formula & symmetry & functional & remark & CaF$_{2}$–MgF$_{2}$ mixing energy (Fm$\bar{3}$m endmembers as reference) [meV per atom] \\
\hline
MgCa$_{3}$F$_{8}$ & Pm$\bar{3}$m & r²SCAN & doubtful: it includes the strain energy of another functional's geometry & 33.07 \\
MgCaF$_{4}$ & P4/mmm & rSCAN & doubtful: it includes the strain energy of another functional's geometry & 46.80 \\